Calculated properties

We ran r2SCAN on tetragonal Ca<sub>5</sub>Sr<sub>4</sub>Ba (P4/mmm) and found that its volume per atom is 51 Å³/atom.